DFT results

According to r²SCAN, monoclinic SrTaO2N (strontium tantalum oxynitride) (space group Cc, #9) has an unsigned quadrupole coupling constant (QCC) of Ta of 959 MHz, a maximum tantalum nuclear quadrupole resonance (NQR) frequency of 190 MHz, a principal component of the electric field gradient at the nitrogen site of -2.85 ×10²¹ V/m², a quadrupole asymmetry parameter for nitrogen of 0.25, an unsigned quadrupole coupling constant (QCC) of N of 1.41 MHz and a maximum nitrogen nuclear quadrupole resonance (NQR) frequency of 1.14 MHz.
At the r²SCAN+U level, triclinic K2CuCr2O8·2H2O (space group P-1, #2) shows an unsigned quadrupole coupling constant (QCC) of Cu of 101 MHz, a maximum copper nuclear quadrupole resonance (NQR) frequency of 50.5 MHz, a principal component of the electric field gradient at the chromium site of -1.35 ×10²¹ V/m², a quadrupole asymmetry parameter for chromium of 0.39, an unsigned quadrupole coupling constant (QCC) of Cr of 4.89 MHz and a maximum chromium nuclear quadrupole resonance (NQR) frequency of 2.50 MHz.